DFT results

bare Cu(111), reaction TiI4 → TiI3* + I* at a full inhibitor layer of aniline (bound by aniline → C6H6N* + ½ H2; 5.4 per nm²), 1.48 nm² cell, gas at 10 Pa by transition-state theory on r2SCAN+rVV10 (remark: not checked against measurements; from a constrained structure, not a true saddle; its electronic state is in doubt; the final products' energy is unknown; with estimated vibrations) → log10 of the net rate per site in s⁻¹ at 250 °C, ignoring competing reactions -36.4, log10 of the net rate per site in s⁻¹ at 400 °C, ignoring competing reactions -28.4, log10 of the net rate per site in s⁻¹ at 550 °C, ignoring competing reactions -23.3
amorphous SiO<sub>2</sub> with 4.1 OH/nm², reaction [C10H22Si]H* + RuO4 → [C10H22Si]ORuO2(OH)* at a full inhibitor layer of (dimethylamino)dimethyl(octyl)silane (bound by SiMe2(nOct)(NMe2) + H* → SiC10H23* + C2H7N; 2.8 per nm²), in-plane cell area 1.45 nm², pressure of the gas 10 Pa by transition-state theory on rev-vdW-DF2//r2SCAN+rVV10 (remark: not checked against measurements; one patch of a glass that a learned potential made; the reference layer relaxed to a lower form; the slab has a lower form; with estimated vibrations) → log10 of the net rate per site in s⁻¹ at 150 °C, ignoring competing reactions -5.0, log10 of the net rate per site in s⁻¹ at 250 °C, ignoring competing reactions -4.1, log10 of the net rate per site in s⁻¹ at 350 °C, ignoring competing reactions -5.1
amorphous HfO2 with 6.7 OH per nm², reaction [C5H7O2]* + Hf(NEtMe)4 → NEtMe* + [C5H7O2]Hf(NEtMe)3* (Hf(NEtMe)4 = tetrakis(ethylmethylamido)hafnium) at a full inhibitor layer of acetylacetone (enol) (bound by Hacac + OH* → C5H7O2* + H2O; 3.3 per nm²), less one molecule per cell,, 1.19 nm² cell, gas at 10 Pa by transition-state theory on r2SCAN+rVV10 (remark: not checked against measurements; crowded by its periodic images; from a constrained structure, not a true saddle; one patch of a glass that a learned potential made; other bonds change too; with estimated vibrations) → log10 of the net rate per site in s⁻¹ at 350 °C, ignoring competing reactions -20.2
bare TiN(100) slab, reaction [C2H6N]* + Ru(acac)2(CO)2 → [C2H6N]Ru(acac)2(CO)* + CO (Ru(acac)2(CO)2 = bis(acetylacetonato)dicarbonylruthenium) at a full inhibitor layer of bis(dimethylamino)dimethylsilane (bound by SiMe2(NMe2)2 → SiC4H12N* + C2H6N*; 1.1 per nm²), in-plane cell area 1.78 nm², pressure of the gas 10 Pa by transition-state theory on r2SCAN+rVV10 (remark: not checked against measurements; a structure isn't fully relaxed; from a constrained structure, not a true saddle; the true top may be higher; with estimated vibrations) → log10 of the net rate per site in s⁻¹ at 150 °C, ignoring competing reactions -19.2, log10 of the net rate per site in s⁻¹ at 250 °C, ignoring competing reactions -16.5, log10 of the net rate per site in s⁻¹ at 350 °C, ignoring competing reactions -14.7
Ru(0001) with a (2×2) overlayer of 0.25 ML O in hcp hollow sites, reaction Ru(EtCp)2 → C14H17Ru* + H* (by C-H scission, on the surface's metal atoms; Ru(EtCp)2 = bis(ethylcyclopentadienyl)ruthenium) at a full inhibitor layer of (dimethylamino)trimethylsilane (bound by SiMe3(NMe2) → SiC3H9* + C2H6N*; 1.1 per nm²), less one molecule per cell,, in-plane cell area 1.76 nm², pressure of the gas 10 Pa by transition-state theory on r2SCAN+rVV10 (remark: not checked against measurements; assumes that the H is carried off; with estimated vibrations) → log10 of the net rate per site in s⁻¹ at 150 °C, ignoring competing reactions 4.2, log10 of the net rate per site in s⁻¹ at 250 °C, ignoring competing reactions 4.1, log10 of the net rate per site in s⁻¹ at 350 °C, ignoring competing reactions 4.1
bare W(110) surface, reaction HfCl4 → HfCl3* + Cl* at a full inhibitor layer of benzoic acid (bound by PhCOOH → C7H5O2* + ½ H2; 2.0 per nm²), in-plane cell area 1.48 nm², pressure of the gas 10 Pa by transition-state theory on r2SCAN+rVV10 (remark: not checked against measurements; from a constrained structure, not a true saddle; no saddle was found; the inhibitors move aside, over an unknown barrier; the product can fall back, so it assumes a further step that takes 1 s; with estimated vibrations) → log10 of the net rate per site in s⁻¹ at 150 °C, ignoring competing reactions -4.9, log10 of the net rate per site in s⁻¹ at 250 °C, ignoring competing reactions -6.6, log10 of the net rate per site in s⁻¹ at 350 °C, ignoring competing reactions -7.8